Calculated properties

* hexagonal GaNbC₂ (gallium niobium carbide) [#186]: DFT-PBE (remark: doubtful: it includes the strain energy of another functional's geometry) ΔHf 0.28 eV/atom